Simulation summary

Within r2SCAN, Ag2ZnSiO4 [Pc] is found to have a formation energy of -1.6 eV per atom.